Computed values

rev-vdW-DF2 run on surface reaction CpH_ads → Cp_ads + H_ads on RuAl(100) with Al termination (remark: this method missed its lab check) finished: activation barrier from the adsorbed reactant = 0.82 eV, energy of the transition state relative to the gas-phase reactant = -0.70 eV
RPBE//rev-vdW-DF2 run on elementary step CH₃C(O)CHC(CH₂)O* + * → CH₂C(O)CHC(CH₂)O* + H* on Ru(0001) finished: activation barrier from the adsorbed reactant = 0.27 eV
rev-vdW-DF2 run on SiClF₃* → SiF₃* + Cl* step on the Ni-terminated δ-Ni₂Si(100) slab (axes b < a < c) (remark: this method missed its lab check) finished: activation barrier from the adsorbed reactant = 0.32 eV, energy of the transition state relative to the gas-phase reactant = -0.17 eV
RPBE//rev-vdW-DF2 run on CHCCH* dissociation into CHC* and CH* on Mo(321) finished: activation barrier from the adsorbed reactant = 0.81 eV
rev-vdW-DF2 run on Ir(CH₂CCH₂)(CO)₃* dissociation into Ir(CO)₃* and CH₂CCH₂* on Ir(211) (remark: this method missed its lab check) finished: activation barrier from the adsorbed reactant = 0.36 eV
rev-vdW-DF2 run on decomposition of chemisorbed or physisorbed AlCl₃I to surface-bound AlCl₂I and Cl on Al/Sc-terminated Al₃Sc(111) (remark: this method missed its lab check) finished: activation barrier from the adsorbed reactant = 0.18 eV
optB88-vdW//rev-vdW-DF2 run on decomposition of chemisorbed or physisorbed CH₂NH₂ to surface-bound CHNH₂ and H on Co/Si-terminated CoSi₂(110) (remark: the same calculation in rev-vdW-DF2 missed its lab check) finished: activation barrier from the adsorbed reactant = 1.23 eV
optB88-vdW//rev-vdW-DF2 run on elementary step CF₂C(O)CHC(CF₃)O* + * → CF₂C(O)CHC(CF₂)O* + F* on Cu(111) (remark: the same calculation in rev-vdW-DF2 missed its lab check) finished: activation barrier from the adsorbed reactant = 0.81 eV